PtZrSi in F4̄3m, #216 | GGA-PBEsol | lowest optical phonon frequency at Γ (imaginary shown as negative): 213.5 cm-1